First-principles data

## fluorite-type nickel disilicide, neutral Ni vacancy (VNi), 24-atom supercell, Ni-rich conditions
AM05 results
remark: doubtful: it includes the strain energy of another functional's geometry
energy of formation: 2.53 eV

## C3Nb4 in R-3m, #166, neutral Nb vacancy (VNb) (3-fold site), 28-atom supercell, Nb-rich conditions
r2SCAN meta-GGA results
energy of formation: 4.00 eV

## HfN3NbTi in Imm2, #44, neutral Hf vacancy (VHf), 30-atom simulation cell, with respect to the elemental phases
PET-OMat-S (machine-learned potential) results
energy of formation: 2.33 eV

## calcite calcium carbonate, neutral Ca vacancy (VCa), 40-atom simulation cell, with respect to the elemental phases
r2SCAN meta-GGA results
energy of formation: 10.89 eV

## AuKS in Cmcm, #63, neutral native Au interstitial (Au_{i}), 24-atom simulation cell, with respect to the elemental phases
PET-OMat-S+D3(BJ) (machine-learned potential) results
energy of formation: 1.73 eV

## Cl2H4MgO2 in C2/m, #12, neutral interstitial Li (Li_{i}), 36-atom simulation cell, with respect to the elemental phases
DFT (PBE) results
energy of formation: 1.20 eV

## Ga4In2P3Sb3 in Pmm2, #25, neutral Ga vacancy (VGa) (next to 4 P), 24-atom simulation cell, with respect to the elemental phases
r2SCAN meta-GGA results
energy of formation: 3.74 eV

## NaS2Yb in R-3m, #166, neutral interstitial H (H_{i}), 28-atom simulation cell, with respect to the elemental phases
r2SCAN meta-GGA results
energy of formation: 2.19 eV

## AlGa2N4Sc in P-42m, #111, neutral native Ga interstitial (Ga_{i}), 32-atom simulation cell, with respect to the elemental phases
DFT-LDA results
remark: doubtful: it includes the strain energy of another functional's geometry
energy of formation: 4.58 eV

## CuTa in R-3m, #166, neutral interstitial H (H_{i}), 32-atom supercell, Cu-rich conditions
DFT (PBE) results
energy of formation: -0.16 eV

## N6Nb5Ta in Pmm2, #25, neutral N vacancy (VN) (site 1 of 4), 24-atom simulation cell, with respect to the elemental phases
PET-MAD-S 1.6+D3(BJ) (machine-learned potential) results
energy of formation: 3.78 eV

## orthorhombic dicadmium stannate, neutral O vacancy (VO) (4-fold site), 28-atom simulation cell, with respect to the elemental phases
DFT-LDA results
remark: doubtful: it includes the strain energy of another functional's geometry
energy of formation: 4.47 eV